DFT results

Task: estimate the RPBE on r2SCAN geometries result for yttrium impurity atoms dissolved in MoP (space group P-6m2, hexagonal) (chemical potentials bounded by the elemental phases or spontaneous vacancy formation, competing compounds not considered) (remark: the same calculation in r2SCAN missed its lab check; this route is in doubt).
Answer: activation energy for Mo-vacancy-mediated diffusion at equilibrium under Mo-rich conditions, referenced to the most stable site 5.65 eV and equilibrium E_a for Mo-vacancy-assisted diffusion from the ground-state site, P-rich 4.40 eV

Task: estimate the PBEsol on r2SCAN geometries result for calcium impurity atoms dissolved in MoC (space group P-6m2, hexagonal) (chemical potentials bounded by the elemental phases or spontaneous vacancy formation, competing compounds not considered) (remark: the same calculation in r2SCAN missed its lab check; this route is in doubt).
Answer: activation energy for Mo-vacancy-mediated diffusion at equilibrium under Mo-rich conditions, referenced to the most stable site 8.75 eV and equilibrium E_a for Mo-vacancy-assisted diffusion from the ground-state site, C-rich 8.30 eV

Q: What does RPBE on r2SCAN geometries give for dissolved Cd in Mo3Si (space group Pm-3n) (rich limits set by the pure elements or spontaneous vacancies, ignoring other compounds) (remark: the same calculation in r2SCAN missed its lab check; this route is in doubt)?
A: The activation energy for Mo-vacancy-mediated diffusion at equilibrium under Mo-rich conditions, referenced to the most stable site is 5.65 eV and the equilibrium E_a for Mo-vacancy-assisted diffusion from the ground-state site, Si-rich is 3.61 eV.

Q: What does RPBE on r2SCAN geometries give for dissolved Si in Mo2C (space group Pbcn) (rich limits set by the pure elements or spontaneous vacancies, ignoring other compounds) (remark: the same calculation in r2SCAN missed its lab check)?
A: The activation energy for Mo-vacancy-mediated diffusion at equilibrium under Mo-rich conditions, referenced to the most stable site is 4.57 eV and the equilibrium E_a for Mo-vacancy-assisted diffusion from the ground-state site, C-rich is 4.29 eV.